Formula  Space group  Case  Method  Vacuum work function [eV]
orthorhombic MoTa3  Immm  (015) facet  r²SCAN  4.04
tetragonal AlInPd2  P4/mmm  (103) facet  r²SCAN  4.53
rhombohedral GaAcN  R-3m  (0001) facet  r²SCAN+rVV10  1.86
Hf2Si  I4/mcm  (103) surface  r²SCAN  3.78